Simulation summary

[PET-OMat-S (machine-learned potential)] Hf5TiRh4 (#123): softest optical mode frequency at q = 0 (negative if unstable) = 40.60 1/cm